Within one-shot HSE06 on r2SCAN+rVV10 orbitals and geometries, a substrate-free Hf0.5Zr0.5O2 film with a thickness of 8 cation layers, cut parallel to the (101) plane of the polar Pca21 crystal (polar axis c, Hf and Zr in alternate planes, with 1 × (OH⁻ added on the positive face and H⁺ added on the negative face) per 37 Å² cell) (remark: not checked against measurements; sensitive to the arrangement of H; the k-mesh can miss a band edge) is found to have an electron affinity (EA) based on the bulk conduction band edge, on the face with positive polarisation charge of 1.31 eV and a depth of the bulk conduction band minimum below the vacuum level of the negative polar face of 1.16 eV.